First-principles data

| compound | space group | theory | calculated band gap E_g [eV] |
|---|---|---|---|
| SnPb3SSe3 | Cm | DFT-LDA | 0.00 |